Simulation summary

When the Cl_O defect in amorphous InGaZnO$_{4}$ with a low mass density of 5.24 g cm⁻³ (site: O, original coordination: 2 Ga (1.82, 1.89 Å) + 1 Zn (2.03 Å), Fermi level: CBM, reference states: ½Cl$_{2}$ and ½O$_{2}$) is calculated with HISS (remark: a learned potential made the glass; not checked against measurements; one site in one model), the formation energy at charge +1 is 1.70 eV and the formation energy at charge -1 is 1.89 eV.
When cyclo-CCCH$_{2}$CH$_{2}$CHCHCH$_{2}$CH_ads at the Ru(0001) surface is calculated with r2SCAN+rVV10//rev-vdW-DF2 (remark: the same calculation in rev-vdW-DF2 missed its lab check), the formation energy relative to CH$_{4}$(g) and H$_{2}$(g) is 7.12 eV.
We ran rev-vdW-DF2 on SiCl2F adsorbed on Si-terminated HfSi(210) (axes b < c < a) (remark: this method missed its lab check) and found that its ΔE$_{form}$ (ref. HF(g), SiH$_{4}$(g), HCl(g), H$_{2}$(g)) is -4.63 eV.
When chlorine interstitial (Cl_i) in a-In-Ga-Zn-O with In:Ga:Zn = 3:1:1 (at a site where it rests at charge -1 as a chloride ion, with Cl bonded to In at 2.60 Å, In at 2.76 Å, In at 2.80 Å, In at 2.91 Å, Fermi level at the conduction band minimum, against ½Cl2) is calculated with HSE06 (relaxed in HSE06) (remark: a learned potential made the glass; not checked against measurements; one site in one model), the formation energy at charge -1 is -0.45 eV.
When CH$_{3}$CCHCCH on the Sc/Si-terminated ScSi(010) surface (c < a < b setting) is calculated with rev-vdW-DF2 (remark: this method missed its lab check), the formation energy relative to CH$_{4}$(g) and H$_{2}$(g) is 5.22 eV.
We ran DD-PBE0 on interstitial oxygen in amorphous gallium zinc oxide (Ga:Zn = 5:1) (where the defect of charge 0 is a peroxide species, first O coordinated to Ga at 1.88 Å and Zn at 2.33 Å, second to Ga at 1.96 Å and Zn at 2.05 Å, E$_{F}$ at the bottom of the conduction band, with respect to 1/2 O$_{2}$) (remark: a learned potential made the glass; not checked against measurements, and a related check on crystals missed; one site in one model) and found that its formation energy at charge 0 is 1.45 eV and its formation energy at charge -2 is -2.33 eV.
When CH3CHI adsorbed on Mo(110) precovered with 2.3 acac per nm² (1.75 nm² cell, acac: acetylacetonate) is calculated with RPBE//rev-vdW-DF2 (remark: the same calculation in rev-vdW-DF2 missed its lab check on clean surfaces; an adsorbed state may be short-lived), the ΔE$_{form}$ with CH$_{4}$, HI and H$_{2}$ gases as the energy reference is 3.24 eV.
When a peroxo defect of charge +2 arising from hole self-trapping in noncrystalline In-Zn oxide (In:Zn molar ratio 2:1) (on atoms within a few Å of an O site at the top of the valence band, originally bonded to Zn at 1.89 Å, Zn at 1.90 Å, Zn at 1.94 Å, Zn at 2.02 Å, Fermi level at the conduction band minimum, against the perfect film) is calculated with HISS (remark: a learned potential made the glass; not checked against measurements, and a related check on crystals missed; one site in one model), the formation energy at charge +2 is 3.21 eV.